Computed values

formula; symmetry; theory; remark; highest-frequency Γ mode without LO–TO splitting [cm^-1]
TaMo5; Cmmm; hybrid DFT (HSE06); without LO-TO splitting; 292